First-principles data

Compound	Space group	Theory	Remark	Relative energy vs. I4/mmm ordering [meV per atom]
YSc2AlN4	Cmme	LAK	doubtful: it includes the strain energy of another functional's geometry	35.88
Pb4S3Se	Pmmm	PBEsol0	doubtful: it includes the strain energy of another functional's geometry	-1.320
Co2NiSi6	Cmmm	PET-OMat-S (machine-learned potential)	-	-2.680
Pb3S2Te	Cmcm	PBE0	doubtful: it includes the strain energy of another functional's geometry	-5.585